Calculated properties

## Ta2AlLuO8 in Cmmm, No. 65
HSE06 results
formation enthalpy: -3.11 eV atom⁻¹

## HgCd3S3Te in Pmm2, No. 25
LDA results
formation enthalpy: -0.51 eV atom⁻¹

## Cu3Zr in P63/mmc, No. 194
HSE06 results
formation enthalpy: -0.03 eV atom⁻¹

## Y6P3Te2S in C2/m, No. 12
PET-OMAD-S (machine-learned potential) results
formation enthalpy: -1.72 eV atom⁻¹